{"formula": "ZrPdIn2", "sg": "Cmcm", "case": "(001) surface, 3.5 Å film", "xc": "HISS", "electronic DOS in a window of about ±0.2 eV centered on the Fermi energy [states/eV per atom]": 1.045}
{"formula": "tetragonal CaCu2As2 (calcium copper arsenide)", "sg": "P4/nmm", "case": "(100) face, 6.2 Å film", "xc": "HSEsol", "electronic DOS in a window of about ±0.2 eV centered on the Fermi energy [states/eV per atom]": 0.420}
{"formula": "MoAl2", "sg": "Cmcm", "case": "(001) surface, 11.0 Å film", "xc": "GGA-PBEsol", "electronic DOS in a window of about ±0.2 eV centered on the Fermi energy [states/eV per atom]": 0.617}
{"formula": "tetragonal Rh5CoAl4 intermetallic", "sg": "P4/mmm", "xc": "r2SCAN meta-GGA", "electronic DOS in a window of about ±0.2 eV centered on the Fermi energy [states/eV per atom]": 0.385, "spin polarisation in the vicinity of the Fermi level [%]": -52.79, "Voigt–Reuss–Hill shear modulus [GPa]": 103.0, "Hill-averaged Young's modulus [GPa]": 265.6, "second-order elastic constant C11 [GPa]": 351.8, "second-order elastic constant C12 [GPa]": 138.7}
{"formula": "Y4ZnGa3", "sg": "Imm2", "case": "(100) surface, 4.0 Å film", "xc": "HSE06 hybrid DFT", "electronic DOS in a window of about ±0.2 eV centered on the Fermi energy [states/eV per atom]": 0.670}
{"formula": "tetragonal Co3NiCu3 intermetallic", "sg": "I4mm", "xc": "GGA-PBEsol", "electronic DOS in a window of about ±0.2 eV centered on the Fermi energy [states/eV per atom]": 0.861, "spin polarisation in the vicinity of the Fermi level [%]": -59.88, "largest atomic spin magnetic moment [μB]": 1.620}
{"formula": "MnNi2Zn", "sg": "Fm-3m", "case": "(110) surface, 8.0 Å film", "xc": "HSE06 hybrid DFT", "electronic DOS in a window of about ±0.2 eV centered on the Fermi energy [states/eV per atom]": 0.271, "largest atomic spin magnetic moment [μB]": 4.247}
{"formula": "CaMgSc2Zn4", "sg": "R-3m", "case": "(10-10) surface, 6.8 Å film", "xc": "HSE06 hybrid DFT", "electronic DOS in a window of about ±0.2 eV centered on the Fermi energy [states/eV per atom]": 0.523}
{"formula": "Ti2NbCo3", "sg": "Imma", "case": "(001) surface, 5.9 Å film", "xc": "GGA-PBEsol", "electronic DOS in a window of about ±0.2 eV centered on the Fermi energy [states/eV per atom]": 1.096}
{"formula": "Pd5BiSe2", "sg": "I4/mmm", "case": "sheet, 1 layer", "xc": "DFT-LDA", "electronic DOS in a window of about ±0.2 eV centered on the Fermi energy [states/eV per atom]": 0.599}
{"formula": "monoclinic Au2Ga5 intermetallic", "sg": "C2/c", "case": "(001) face, 9.8 Å film", "xc": "r2SCAN meta-GGA", "electronic DOS in a window of about ±0.2 eV centered on the Fermi energy [states/eV per atom]": 0.299}
{"formula": "hexagonal Mg6La2Ge3 (magnesium lanthanum germanide)", "sg": "P-62m", "case": "(10-10) face, 7.1 Å film", "xc": "TM", "remark": "doubtful", "electronic DOS in a window of about ±0.2 eV centered on the Fermi energy [states/eV per atom]": 0.405}
{"formula": "monoclinic Au4Ag7Sb (gold silver antimonide)", "sg": "C2/m", "case": "(100) face, 13.0 Å film", "xc": "DFT-LDA", "electronic DOS in a window of about ±0.2 eV centered on the Fermi energy [states/eV per atom]": 0.268}
{"formula": "tetragonal GdPtSi (gadolinium platinum silicide)", "sg": "I41md", "xc": "HISS", "electronic DOS in a window of about ±0.2 eV centered on the Fermi energy [states/eV per atom]": 0.428, "spin polarisation in the vicinity of the Fermi level [%]": 4.65, "largest atomic spin magnetic moment [μB]": 7.144}
{"formula": "tetragonal ZrNi2Si2 (zirconium nickel silicide)", "sg": "I4/mmm", "case": "(100) face, 5.6 Å film", "xc": "vdW-DF-cx", "electronic DOS in a window of about ±0.2 eV centered on the Fermi energy [states/eV per atom]": 0.803}
{"formula": "(10-11)-oriented AlB2-type B2Y surface", "case": "15.9 Å film", "xc": "r2SCAN+D3(BJ)", "electronic DOS in a window of about ±0.2 eV centered on the Fermi energy [states/eV per atom]": 0.287}
{"formula": "hexagonal MgGa2 intermetallic", "sg": "P63/mmc", "case": "(0001) face, 3.4 Å film", "xc": "HISS", "electronic DOS in a window of about ±0.2 eV centered on the Fermi energy [states/eV per atom]": 1.123}
{"formula": "tetragonal NbIr2Cu intermetallic", "sg": "I4/mmm", "case": "(100) face, 3.9 Å film", "xc": "GGA-PBEsol", "electronic DOS in a window of about ±0.2 eV centered on the Fermi energy [states/eV per atom]": 1.038}
{"formula": "cubic Ti2CoCu intermetallic", "sg": "Fm-3m", "case": "(110) face, 6.3 Å film", "xc": "r2SCAN meta-GGA", "electronic DOS in a window of about ±0.2 eV centered on the Fermi energy [states/eV per atom]": 0.940}
{"formula": "ScNi2Sb", "sg": "Fm-3m", "xc": "r2SCAN meta-GGA", "electronic DOS in a window of about ±0.2 eV centered on the Fermi energy [states/eV per atom]": 0.437, "mean Fermi speed [10⁵ m/s]": 3.862}
{"formula": "(010)-oriented monoclinic C2NTe3Y6 surface", "sg": "C2/m", "case": "11.3 Å film", "xc": "GGA-PBEsol", "electronic DOS in a window of about ±0.2 eV centered on the Fermi energy [states/eV per atom]": 0.380}
{"formula": "tetragonal Ir2Co intermetallic", "sg": "I4/mmm", "case": "(110) face, 9.4 Å film", "xc": "r2SCAN meta-GGA", "electronic DOS in a window of about ±0.2 eV centered on the Fermi energy [states/eV per atom]": 1.289, "spin polarisation in the vicinity of the Fermi level [%]": -3.44, "largest atomic spin magnetic moment [μB]": 2.096}
{"formula": "tetragonal Hf4FeSi (hafnium iron silicide)", "sg": "P4/mcc", "case": "(101) face, 8.2 Å film", "xc": "r2SCAN meta-GGA", "electronic DOS in a window of about ±0.2 eV centered on the Fermi energy [states/eV per atom]": 0.958}
{"formula": "trigonal Au2AgInSb (gold silver indium antimonide)", "sg": "P3m1", "case": "(11-20) face, 8.6 Å film", "xc": "HSE06 hybrid DFT", "electronic DOS in a window of about ±0.2 eV centered on the Fermi energy [states/eV per atom]": 0.253}